formula & symmetry & case & method & lowest Γ-point phonon frequency excluding acoustic modes (imaginary reported as negative) [cm⁻¹] \\
\hline
Ag3VS2Se2 & Cmm2 & on the lattice of Na3VS2Se2 & r2SCAN & -69.01 \\